Simulation summary

Compound; Space group; Case; Method; Result
In2GaAlN4; P-42m; -; HSE06; "theoretical max. energy gap near EF 1.919 eV; theoretical energy gap between occupied and unoccupied states 1.919 eV"
trigonal Sr3Ti2AlO9; P-3m1; neutral Ti vacancy (V_Ti), vs. pure elements, 45 atoms/cell; r2SCAN; defect formation enthalpy ΔHf 17.22 eV